Computed values

[CCSD(T)//ωB97X-D3(BJ)] the gas-phase dissociation FeOBr2 → FeBr2 + O (remark: not checked against measurements; some of this molecule's thresholds have a large triples correction): bond dissociation energy at 0 K = 2.51 eV
[PBE0-D3(BJ)] gaseous Al(N(CH3)2)F2: dipole moment = 2.40 D, HOMO energy = -6.84 eV, calculated HOMO-LUMO gap = 5.92 eV, zero-point energy = 230.7 kJ/mol, standard entropy at 298 K = 358 J/(mol K)
[r2SCAN ΔSCF] amorphous InGaZnO4 with a low mass density of 4.75 g cm⁻³, In atom (neighbours O at 2.13, 2.14, 2.17 and 2.33 Å; H at 1.74 Å; nearest metal Zn at 2.87 Å; 1.74 Å from the defect) at interstitial H (charge -1; as H on metal; nearest metals In at 1.7 Å, In at 3.0 Å, Ga at 3.2 Å, In at 3.3 Å and Zn at 3.6 Å) (remark: not checked against measurements; a learned potential made the glass; usually not the lowest form at this charge; without the cell's charged background, about 0.2 eV higher per unit of positive charge): core-level In 3d binding-energy shift (relative to its element's mean in the defect-free film) = -0.36 eV
[LAK on r2SCAN geometries] amorphous mixed oxide of indium, gallium and zinc in the atomic proportions 4:2:3, O atom (bonded to 3 In and 1 Ga; 2.89 Å from the defect) at an O vacancy (charge 0; the missing O was bonded to 2 In, 1 Ga and 1 Zn; nearest metals In at 1.7 Å, Zn at 1.9 Å, In at 2.5 Å, Ga at 2.6 Å and Zn at 3.5 Å) (remark: such values missed their lab check; a learned potential made the glass; it may ionize in a larger cell; the sign means little, as η is near 1): quadrupole coupling C_Q of ¹⁷O = 2.92 MHz
[RPBE//r2SCAN+rVV10] clean W(110), reaction Cl* + H* → HCl (ligand's removal by adsorbed hydrogen; following HCl → Cl* + H*), 1.13 nm² supercell (remark: not checked against measurements): activation barrier = 2.15 eV, reverse barrier (from the adsorbed products) = 0.01 eV, overall barrier (largest rise from any state to a later one, desorption included) = 2.15 eV
[RPBE//rev-vdW-DF2] the reaction Rh(C2H4)2Cp(g) + 2 Al(CH3)3(g) → RhAl(s) + AlCp(g) + 3/2 CH2CHCCH(g) + 2 C2H4(g) + 6 H2(g) (remark: this method missed its lab check, putting depositions too far uphill): electronic reaction energy = 5.06 eV, reaction free energy with each gas at 1 bar (200 °C) = -0.28 eV, reaction free energy with each gas at 1 bar (300 °C) = -1.16 eV, reaction free energy with each gas at 1 bar (400 °C) = -2.05 eV
[DD-RSH-CAM] zinc-blende GeSi (F-43m), interstitial P: distance from the P atom to its nearest neighbour, Si (charge 0) = 2.19 Å, distance from the P atom to its nearest neighbour, Si (charge -1) = 2.12 Å
[DD-PBE0] holes self-trapped as a peroxide in the +2 charge state in amorphous indium zinc oxide (In:Zn atomic ratio 1:2), on atoms within a few Å of an O site at the top of the valence band, originally bonded to Zn at 1.99 Å, In at 2.12 Å, In at 2.41 Å, Zn at 2.49 Å (remark: a learned potential made the glass; not checked against measurements, and a related check on crystals missed; one site in one model): transition level below conduction band (+2/0) = 1.59 eV, transition level above valence band (+2/0) = 1.05 eV
[optB88-vdW//r2SCAN+rVV10] SiOCH model surface of methylated a-SiO2 (2.8 Si-CH3/nm², 1.4 OH/nm²), reaction O-H* + SiH3(NiPr2) → O-SiH3* + HNiPr2 (SiH3(NiPr2) = (diisopropylamino)silane), surface cell area 1.45 nm² (remark: r2SCAN+rVV10 missed its lab check on barriers; one patch of a glass that a learned potential made; the slab may have a lower form): activation barrier (from the adsorbed state) = 0.29 eV, transition-state energy (relative to the separated reactants) = -0.67 eV
[r2SCAN+rVV10] Si(100)-(2×1) with one OH and one H on each dimer, all OH on the same side of the dimer row, etch step (*Si)2(*SiH)Si(OH) + H2O(g) + H2O(g) → (*Si)2Si(OH)2 + *SiH2 + H2O(g) (H2O breaking the Si-Si dimer bond, with a second H2O as the proton's relay), 1.18 nm² supercell: lower bound on the transition state's imaginary frequency = 129 cm-1
[PBEsol at r2SCAN's lattice] 4H-silicon carbide (P6_3mc), H interstitial defect next to a native C interstitial, 4H polytype, charge +1, Cs symmetry, local vibrational mode: the highest of 6, mainly a stretch of C-H: harmonic wavenumber = 2799 cm-1
[r2SCAN+rVV10] amorphous organosilicate dielectric (SiCOH) containing one -CH3 group per silicon atom (simulated as Si22C22O33H66), reaction Si-O + HF → Si-F + H-O of one molecule with one Si-O bond, at the saddle point for cleaving one typical 1.63 Å bond of a 148° Si–O–Si bridge, attacked Si center with 3 O and 1 C ligands, leaving O linked to 2 Si (remark: the glass is a bond-switching model; a higher saddle may lie on the way): imaginary wavenumber with the rest of the glass held still = 93 cm-1, distance from the attacked Si to the leaving O = 1.82 Å, distance from the attacked Si to the molecule's F = 1.95 Å, distance from the molecule's F to the transferred H = 1.36 Å, distance from the leaving O to the transferred H = 1.06 Å
[HSE06 ΔSCF on r2SCAN+rVV10 geometries] hydroxylated (-111) surface of monoclinic HfO2 with 2.3 terminal and 2.3 bridging OH groups per nm², C atom (bonded to 2 H, O and C; one of 4 alike) of intact adsorbed Si(OEt)4, surface concentration Γ = 0.76 nm⁻² (remark: its lab check passed, but had no case like this): core-level C 1s binding energy (from the vacuum level of the adsorbate-free surface, calibrated to one measured line) = 291.38 eV
[optB88-vdW//rev-vdW-DF2] the reaction MoO(NH2)(OH)* → MoO(NH2)* + OH* on Mo/N-terminated β-Mo2N(001) (remark: the same calculation in rev-vdW-DF2 missed its lab check): activation barrier from the adsorbed reactant = 0.39 eV
[r2SCAN on HSE06 geometries] monoclinic gallium oxide, H interstitial defect next to Mg replacing Ga, charge +1, spin 1/2, on the Ga site with 6 O at a mean 2.00 Å, about C1 symmetry, nucleus: O with 3 Ga at 1.84 to 1.97 Å, 3.04 Å from the atom with the most spin (remark: in a test radical the isotropic part was over 25% off the all-electron value): isotropic ¹⁷O hyperfine coupling a = -6.91 MHz, axial ¹⁷O hyperfine coupling b (A∥ = a + 2b) = -7.14 MHz
[ωB97X-D3(BJ)] gaseous Si(allyl)Cl3⁻, doublet, anion of: (allyl)trichlorosilane: Hirshfeld charge on the Si atom = 0.17 e, Hirshfeld charge on the allyl ligand = -0.26 e, least positive Hirshfeld charge on one Cl atom = -0.34 e, most positive Hirshfeld charge on one Cl atom = -0.24 e, Hirshfeld spin population on the Si atom = 0.55, Hirshfeld spin population on the allyl ligand = 0.05
[r2SCAN+rVV10] Al0.75Sc0.25N (wurtzite), Y content 16.7% of cation sites, (0001)-oriented film at +2% biaxial strain, single Al28Sc12Y8N48 special quasirandom structure (remark: this method missed its lab check): electromechanical coupling kt² = 28.5 %
[r2SCAN+rVV10] polar o-ZrO2 with 6.25% of the cations replaced by Y and 1.56% of the O sites left vacant as compensation, in-plane lattice fixed to the polar phase's (001) plane at 0% biaxial strain, most stable orientation of this phase, one Zr30Y2O63 special quasirandom structure: effective coordination number of Y = 6.4, mean bond length of Y = 2.261 Å, effective coordination number of Zr = 6.6, mean bond length of Zr = 2.144 Å, effective coordination number of O = 3.4, mean bond length of O = 2.148 Å
[r2SCAN+rVV10] Nb(110) at a terrace loading of 3.3 F/nm², etch step *NbO + *F → NbOF(g) (the Nb is an adatom, and takes F from the terrace), 1.23 nm² supercell (remark: not checked against measurements; the open-shell product is less sure): overall barrier (largest rise from any state to a later one, desorption included) = 5.27 eV
[ωB97M-V//r2SCAN+rVV10] amorphous Al2O3 surface bearing 7.2 OH groups per nm², Mo(CO)6 adsorbed on a full inhibitor layer of butylamine (bound by BuNH2 + OH* → C4H10N* + H2O; 3.6 per nm²), less one molecule per cell,, surface cell area 1.11 nm² (remark: not checked against measurements; one patch of a glass that a learned potential made; the slab has a lower form): molecular adsorption energy (negative if bound) = -0.74 eV
[rev-vdW-DF2] clean Mo(110), band of the antisymmetric deformation of CH3 bonded to C (2 modes per cell) at the reacting site after the step EtSH → SEt* + H* (EtSH dissociates at a bond to H), 1.1 nm² surface cell (remark: such values missed their lab check in r2SCAN+rVV10; the product may have lower forms): harmonic wavenumber (intensity-weighted mean) = 1435 cm-1
[LAK on r2SCAN geometries] amorphous In-Ga-O with In:Ga = 1:1, O atom (bonded to 2 In and 1 Ga; 2.46 Å from the defect) at an O vacancy holding one H (charge -1; as H on metal; the missing O was bonded to 1 In and 2 Ga; nearest metals In at 1.5 Å, Ga at 1.7 Å, Ga at 2.7 Å, Ga at 3.5 Å and In at 3.7 Å) (remark: such values missed their lab check; a learned potential made the glass; metals trap two of the electrons, and in HSE06 such forms are almost never as stable as charge +1): quadrupole coupling C_Q of ¹⁷O = 4.03 MHz
[scalar-relativistic r2SCAN] an isolated pair of neutral Mn and Pt atoms, lowest electronic state found, the interaction energy over the bare nuclei's repulsion (remark: not checked against measurements): screening function (0.3 Å apart) = 0.114, screening function (0.35 Å apart) = 0.0885, screening function (0.4 Å apart) = 0.0686, screening function (0.45 Å apart) = 0.0540, screening function (0.5 Å apart) = 0.0432, screening function (0.6 Å apart) = 0.0282
[LDA] rutile TiO2 with 2 Ti replaced by Ga and 1 oxygen vacancy in a supercell of 8 formula units, lowest-energy arrangement considered, -2% biaxial epitaxial strain, (110) film, space group Cm, ideal rutile axes ordered a ≤ b, single-domain state at 0 K with strain held fixed (remark: the same calculation in r2SCAN+rVV10 missed its lab check; for one orientation of the dopants; the cell is polar, so this may be a frozen ferroelectric's response; undoped rutile TiO2 comes out much too soft): mean static permittivity = 67.9, static permittivity normal to the film = 129, static permittivity along a = 84.2, static permittivity along b = 84.2, static permittivity along c = 35.4
[ωB97M-V/SMD//B3LYP-D4] cleavage of the Si–Ge bond by aqueous HF2⁻ in the SiHF2-GeH3 cluster model of SiGe, 1 M etchant, 3 more waters treated explicitly, associative channel (remark: this method missed its lab check; ωB97M-V's barriers for Ge and SiGe are far above those from measured etch rates): gas-phase electronic part of the Gibbs energy barrier at 25 °C = 79.8 kJ/mol, continuum solvation part of the Gibbs energy barrier at 25 °C = -50.2 kJ/mol, zero-point part of the Gibbs energy barrier at 25 °C = 1.1 kJ/mol, thermal enthalpy part of the Gibbs energy barrier at 25 °C = -4.6 kJ/mol, entropic (-TΔS) part of the Gibbs energy barrier at 25 °C = 9.3 kJ/mol
[r2SCAN-D4//ωB97X-D3(BJ)] gas-phase electron-impact dissociative ionization BCl(NH2) + e⁻ → Cl⁺ + B(NH2) + 2e⁻ (remark: not checked against measurements): thermochemical threshold energy at 0 K = 17.18 eV
[LAK + Landauer transport] Σ3 (112)[1-10] symmetric tilt grain boundary of CsCl-structured RuAl with N in interstitial sites, segregant areal density 1.15 nm^-2 (remark: the same calculation in r2SCAN missed its lab check on pure metals' clean boundaries): specific resistance added to the clean boundary's = 0.101 fΩ m², specific resistance = 0.799 fΩ m², mean electron reflection probability = 52.1 %, Landauer conductance per area = 0.6527 ×10¹⁵ S/m²
[ωB97M-V/C-PCM//B3LYP-D4] oxidative attack of aqueous H2O2 on the Si–C bond of the Si(OSiH3)3-CH3 cluster used to model a low-κ organosilicate, stepwise oxidative pathway, 1 M etchant, 3 added explicit waters (remark: this method missed its lab check): Gibbs energy of the reactant complex relative to the separated reactants (25 °C) = 34.2 kJ/mol, Gibbs energy of the intermediate relative to the separated reactants (adduct, 25 °C) = 115.9 kJ/mol, Gibbs energy of the product complex relative to the separated reactants (25 °C) = -308.5 kJ/mol
[ωB97M-V//ωB97X-D3(BJ)] gaseous Ni(MeCp)(OH), name: hydroxo(methylcyclopentadienyl)nickel (remark: the singlet is spin-contaminated, so the true gap is probably about twice this): electronic energy of the singlet relative to the triplet = 0.50 eV
[r2SCAN+rVV10//rev-vdW-DF2] reaction 3 MoO2Br2(g) + 10 SiCl4(g) + 20 H2(g) → Mo3Si(s) + 3 SiBr2(g) + 6 SiO(g) + 40 HCl(g) (remark: this method missed its lab check, putting depositions too far uphill): electronic reaction energy = 43.77 eV, reaction free energy with each gas at 1 bar (200 °C) = 30.72 eV, reaction free energy with each gas at 1 bar (300 °C) = 28.06 eV, reaction free energy with each gas at 1 bar (400 °C) = 25.43 eV
[RPBE//rev-vdW-DF2] the reaction Ru(cymene)(chd)* + O* → Ru(cyclo[CH2CHCHCHCHCH])(cymene)* + OH* on Ru(0001), chd: 1,3-cyclohexadiene, cymene: p-cymene: activation barrier from the separately adsorbed reactants = 1.14 eV
[rev-vdW-DF2] Mo substituting for one Rh atom 2.2 Å beneath the stepped Rh(211) surface (remark: this method missed its lab check on pure metals): substitution energy (Mo taken from solid Mo, Rh returned to solid Rh) = -1.18 eV, segregation energy (from the like site 4.5 Å deep, negative if this site is favored) = -0.32 eV